C3H8S2 [P2_1/c] by r²SCAN+rVV10 -> calculated VBM–CBM gap 4.2 eV
Sc2Pt2Ga3Si [Cm] by r²SCAN -> 3d orbital population per Sc atom (occupied states) 1.9, normalized first moment of the occupied Sc 3d projected density of states about EF -2.42 eV, 5d orbital population per Pt atom (occupied states) 8.9, normalized first moment of the occupied Pt 5d projected density of states about EF -4.38 eV, 4s orbital population per Ga atom (occupied states) 1.1, normalized first moment of the occupied Ga 4s projected density of states about EF -7.37 eV